At the r²SCAN level, orthorhombic Ni3 Rh2 (Immm) (-1.5% biaxial strain in (100), no Poisson relaxation) shows a mean nearest-neighbor separation of 2.498 Å, a shortest Ni nearest-neighbour distance of 2.488 Å and a maximum first-shell Ni–neighbour separation r_max of 2.606 Å.
At the r2SCAN+rVV10 level, trigonal Hf1 S3 Se3 Zr2 (P3m1) (at the lattice parameters of TiZr2S3Se3) shows a mean nearest-neighbor separation of 2.585 Å and a mean distance d_avg of the 6 nearest atoms from the Hf site of 2.596 Å.